When the (11-20) surface of PtNi2Cu3 [P-6m2] (5.2 Å film) is calculated with HISS (remark: doubtful), the magnetization M is 0.32 μB per atom. We ran HSEsol on the (101) surface of RuNi8 [I4/mmm] (12.7 Å film) and found that its magnetization M is 0.99 μB per atom. We ran mTASK on orthorhombic Fe3Ni5 [No. 65] and found that its magnetization M is 1.63 μB per atom. When the rhombohedral NaGdSe2 (11-20) surface [No. 166] (6.2 Å thick film) is calculated with PBEsol, the magnetization M is 1.75 μB per atom. When U2MoWB8 [Amm2] is calculated with PBEsol+SOC (remark: doubtful), the magnetization M is 0.06 μB per atom. When a (100)-oriented slab of Fe2Co3Ni2 (slab thickness of about 8 Å, surface indexed in the ordered cell) is calculated with r2SCAN, the magnetization M is 1.84 μB per atom. We ran AM05 on monoclinic Fe2Pd8Pt [No. 12] and found that its magnetization M is 0.83 μB per atom. We ran PBEsol+SOC on the tetragonal Rb2VF2Br4 (101) surface [No. 139] (11.6 Å thick film) and found that its magnetization M is 0.11 μB per atom.